ScAgGa (#187); DFT-r2SCAN; logarithmic volume derivative of the magnetic moment -0.85; K 90.0 GPa
InCrAsO6 (P42nm); r²SCAN+U; logarithmic volume derivative of the magnetic moment 1.09; K 222 GPa
FeIr4Al3 (#123); DFT-r2SCAN; logarithmic volume derivative of the magnetic moment 0.40; K 251 GPa
MnSnRuO6 (#102); r²SCAN+U; logarithmic volume derivative of the magnetic moment 1.39; K 208 GPa
AgPtSbO6 (#163); DFT-r2SCAN; logarithmic volume derivative of the magnetic moment -4.39; K 104 GPa
Hf5Mn4Rh (#123); DFT-r2SCAN; logarithmic volume derivative of the magnetic moment 1.61; K 128 GPa
GdRh3C (#221); DFT-r2SCAN; logarithmic volume derivative of the magnetic moment 0.03; K 209 GPa
Sc2Hf (#12); DFT-r2SCAN; logarithmic volume derivative of the magnetic moment -0.25; K 70.9 GPa
Ce3Ni2B2N3 (#139); DFT-r2SCAN; logarithmic volume derivative of the magnetic moment 2.81; K 157 GPa
Zr2Fe3Al (R-3m); DFT-r2SCAN; logarithmic volume derivative of the magnetic moment 1.26; K 130 GPa
ZnPdGaO4 (#12); DFT-r2SCAN; logarithmic volume derivative of the magnetic moment 0.16; K 180 GPa
Zr3Fe8Ga (#156); DFT-r2SCAN; logarithmic volume derivative of the magnetic moment 1.12; K 134 GPa
ScCo6Ge4 (#187); DFT-r2SCAN; logarithmic volume derivative of the magnetic moment 4.34; K 152 GPa
Sc2Mn2C3 (#12); DFT-r2SCAN; logarithmic volume derivative of the magnetic moment 2.58; K 152 GPa
Sc6CoRu5 (#71); DFT-r2SCAN; logarithmic volume derivative of the magnetic moment 2.35; K 137 GPa
LaFeGe2 (#2); DFT-r2SCAN; logarithmic volume derivative of the magnetic moment 1.01; K 84.4 GPa